Computed values

Calculations on an O vacancy in amorphous InGaZnO4 (cooled at 3 K/ps) (31 sampled sites that can trap electrons, Fermi level at the conduction band minimum) with r²SCAN (remark: a learned potential made the glass; not checked against measurements) yield a share of sites whose stable charge is +2 of 84 % and a share of sites whose stable charge is 0 of 16 %.